We ran r2SCAN on an O atom (bonded to 1 Ga and 3 Zn; to 1 Ga and 2 Zn without the defect; 3.68 Å from the defect) at an O vacancy holding two H (charge +2; as one H on metal and a hydroxyl; the missing O was bonded to 1 In, 1 Ga and 2 Zn; nearest metals Ga at 1.8 Å, Zn at 2.1 Å, In at 2.3 Å, Zn at 2.5 Å and Zn at 3.3 Å) in a-InGaZnO<sub>4</sub> obtained at a quenching rate of 270 K ps⁻¹ (remark: not checked against measurements; a learned potential made the glass; without the cell's charged background, about 0.2 eV higher per unit of positive charge; with the core hole its sign may differ) and found that its ΔE<sub>B</sub>(O 1s, initial state) with respect to the pristine-film O average is 0.19 eV and its O 1s binding energy shift without final-state effects, relative to the same atom in the absence of the defect is 0.44 eV.